Computed values

DFT (PBEsol) gives TiIrSi in P-6m2, hexagonal an atomic volume of 14 Å3/atom.
hybrid DFT (HSE06) predicts that the (11-20) surface of SrCu2Se2 in P-3m1 (8.2 Å film) has a surface energy σ of 0.4 J/m2.
DFT (PBEsol) gives Ag2SnSSe2 in Cmc21, orthorhombic an atomic volume of 26 Å3/atom.
hybrid DFT (HSE06) predicts that Ni2AgSn4 in R-3m, rhombohedral has a theoretical VBM–CBM gap of 0.0 eV.
hybrid DFT (HSE06) gives Pt5B2 in P-1, triclinic an average DOS within approximately ±0.4 eV of the Fermi level of 0.295 states/eV per atom.
DFT (PBEsol) predicts that Ga substituting for In (site 1 of 3) in In6AlSb7 in I-4m2 (1 in 12) (remark: doubtful: it relaxed to a cell whose proportions differ from the given one's by over 8%) has a ΔE_sub of 0.0 eV.
DFT-LDA predicts that N-site As in MgZr3N in Pmmm, orthorhombic (site fraction 1/6) (remark: doubtful: it includes the strain energy of another functional's geometry) has a ΔE_sub of 4.5 eV.
DFT (r2SCAN) gives BaSr2In3 in P4/mmm, tetragonal a theoretical VBM–CBM gap of 0.0 eV.
DFT-LDA predicts that a 2D sheet of orange HgI2 in I41/amd, tetragonal (thickness of 2 layers) has a CBM effective mass of 0.32 mₑ.
DFT (PBEsol) predicts that a neutral Se vacancy (next to 2 Cr, 1 Ga and 1 Zn) in Zn2Cr3GaSe8 in R-3m (28-atom cell) (remark: not the ground state; doubtful: the moment doesn't fit the electron count, so bands are partly filled on this k-mesh) has a total magnetization of the cell of 18.57 Bohr magnetons and a maximum local spin moment of 3.116 Bohr magnetons.
optB88-vdW gives HfNb2N in P4/nmm, tetragonal a theoretical VBM–CBM gap of 0.0 eV.
DFT (PBEsol) gives Cl substituting for O (site 6 of 6) in Ca2LaNbO6 in Pc (1 in 24) a total magnetization of the cell of 0.980 Bohr magnetons and a maximum local spin moment of 0.335 Bohr magnetons.